Calculated properties

Q: What does DD-PBE0 on HSE06 geometries give for the N–Al complex (N(O)–Al(Hf)) in polar orthorhombic HfO₂ in Pca2₁ (charge +3, spin 1/2, on the O site with 3 Hf at a mean 2.10 Å, about C1 symmetry, nucleus: Hf with 7 O at 2.09 to 2.25 Å, 3.17 Å from the atom with the most spin) (remark: the electron may be partly the host's own; the isotropic part lacks core polarization)?
A: The isotropic ¹⁷⁷Hf hyperfine coupling a is 13.0 MHz and the axial ¹⁷⁷Hf hyperfine coupling b (A∥ = a + 2b) is 1.34 MHz.